Compound & Space group & Case & Method & AMSET-predicted Seebeck coefficient α at nh = 10¹⁹ cm⁻³ and T = 600 K [μV K⁻¹] & (S²σ)_max for hole doping (AMSET, T = 600 K) [μW/(cm K²)] & Peak thermoelectric power factor (PF) for holes along the most favorable axis calculated with AMSET at 600 K [μW/(cm K²)] & p-type power factor anisotropy at 600 K (AMSET, best-axis peak over worst-axis value at the same doping) & Peak p-type ZT at 600 K with an assumed lattice thermal conductivity \\
\hline
ordered Hg0.25Zn0.75Se & Pmn2_1 & temperature: 600, bands: hse06, carriers: holes, doping: 19 & AMSET without the carriers' screening of phonons (r2SCAN's bands fitted to HSE06's, without spin-orbit coupling) & 445 & 11.5 & 12.9 & 1.2 & 0.44 \\